DFT results

Neutral Bi on the Sb site ($\mathrm{Bi_{Sb}}$) in kyawthuite (bismuth antimonate) (space group C2/c, No. 15) (36-atom cell, chemical potentials of the pure elements) was studied in SevenNet-l3i5 (machine-learned potential), where its formation energy equals 2.48 eV.

A substitutional As impurity at the Te site (next to 3 Bi and 3 Sb) in a sheet of GeBiSbTe4 (25% As-doped) was studied in LDA (remark: doubtful), where its net spin moment of the cell equals 0.000 μB and its largest spin moment on one atom equals 0.000 μB.

Within PBEsol, La$_2$In$_9$Ga$_3$ (space group Cm, No. 8) is found to have a formation energy of -0.30 eV/atom.

Within optB88-vdW, SnPtS$_2$Te$_2$ (space group P2/m, No. 10) is found to have a formation energy of -0.37 eV/atom.

A (010) slab of BaSe$_2$ (barium diselenide) (space group C2/c, No. 15) (9.6 Å slab) was studied in LDA, where its ionization potential equals 4.24 eV.

Within r2SCAN, a substitutional Br impurity at the Te site ($\mathrm{Br_{Te}}$) (site 2 of 3) in Bi$_2$Sb$_2$Se$_3$Te$_3$ (space group R3m, No. 160) (on 1 of 12 sublattice sites) (remark: doubtful: it includes the strain energy of another functional's geometry) is found to have a substitution energy of 0.06 eV.

the GaAlO$_3$(0001) surface (space group R-3, No. 148) (8.8 Å slab) was studied in HSE06@PBE, where its electron affinity equals 2.44 eV.

Within LDA, neutral Al on the Nb site ($\mathrm{Al_{Nb}}$) in AlNbCo$_6$ (space group P4/mmm, No. 123) (32-atom host supercell) is found to have a mean outward shift of the defect site's first shell of neighbours of -0.037 Å and a largest shift of a host atom of 0.040 Å.